First-principles data

| formula | symmetry | case | method | remark | result |
|---|---|---|---|---|---|
| bixbyite diindium trioxide | Ia-3, #206 | Si-for-In substitution complexed with a Si-for-In substitution, charge +2, C1 symmetry, atom: the defect's Si with the longer distance to its nearest O, with 4 O as neighbours | r2SCAN | further local modes may be missing | Einstein wavenumber ν̃_E in the stiffest direction with the remaining atoms held fixed 607 cm-1; single-atom vibrational frequency along the axis of intermediate stiffness with all other atoms frozen 559 cm-1; lowest principal Einstein frequency of the atom with the rest of the lattice held fixed 511 cm-1 |
| 4H-SiC | P63mc | vanadium (V, which isn't a vacancy) on Si's site next to interstitial H, 4H polytype, charge -1, nearly C3v symmetry, atom: the defect's H, with 1 V and 3 Si as neighbours | r2SCAN | - | Einstein wavenumber ν̃_E in the stiffest direction with the remaining atoms held fixed 1762 cm-1; single-atom vibrational frequency along the axis of intermediate stiffness with all other atoms frozen 1215 cm-1; lowest principal Einstein frequency of the atom with the rest of the lattice held fixed 1180 cm-1 |
| wurtzite aluminium nitride | P6$_3$mc, #186 | N vacancy complexed with a Si-for-Al substitution, charge 0, C3v symmetry, atom: the defect's Si, with 3 N as neighbours | RPBE at r2SCAN's lattice | - | Einstein wavenumber ν̃_E in the stiffest direction with the remaining atoms held fixed 430 cm-1 |
| wurtzite zinc monoxide | P6$_3$mc, #186 | interstitial Zn complexed with a N-for-O substitution, charge +1, C1 symmetry, atom: the defect's N, with 5 Zn as neighbours | r2SCAN | - | Einstein wavenumber ν̃_E in the stiffest direction with the remaining atoms held fixed 620 cm-1; single-atom vibrational frequency along the axis of intermediate stiffness with all other atoms frozen 558 cm-1; lowest principal Einstein frequency of the atom with the rest of the lattice held fixed 496 cm-1 |